Calculated properties

| compound | symmetry | case | functional | remark | smallest-magnitude principal value of the ⁴³Ca hyperfine tensor [MHz] | ⁴³Ca hyperfine tensor eigenvalue of intermediate absolute value [MHz] | largest-magnitude principal value of the ⁴³Ca hyperfine tensor [MHz] |
|---|---|---|---|---|---|---|---|
| α-Al2O3 | R-3c | Ca on Al's site next to Zn on Al's site, charge -1, spin 1/2, about C1 symmetry, nucleus: Ca with 6 O at 2.08 to 2.34 Å, part of the defect, 4.11 Å from the atom with the most spin | HSE06 hybrid DFT | the isotropic part lacks core polarization | -7.69 | -7.71 | -18.0 |